Simulation summary

Compound	Space group	System	Functional	Result
Fe<sub>3</sub>Pd	Cmmm	-	WC	electronic density of states near the Fermi level (within about 0.2 eV) 0.792 states/eV per atom; Fermi-surface average of v<sub>F</sub> 3.615 10⁵ m/s; spin polarization around the Fermi energy -57.09 %; maximum spin magnetic moment on a single atom 2.789 μB
AuGa	-	(001)-oriented slab, thickness ≈ 13 Å	RPBE	electronic density of states near the Fermi level (within about 0.2 eV) 0.358 states/eV per atom